Computed values

Pd5Ag3 [Cmmm], uniaxial strain ∥ [010]: +0.8% | GGA-PBEsol | wavenumber of the lowest-lying optical phonon at the Brillouin zone centre (negative if imaginary): 93.26 cm^-1
orthorhombic platinum monogermanide, (100) plane strained biaxially by +1.5% | SevenNet-0 (machine-learned potential) | wavenumber of the lowest-lying optical phonon at the Brillouin zone centre (negative if imaginary): 11.31 cm^-1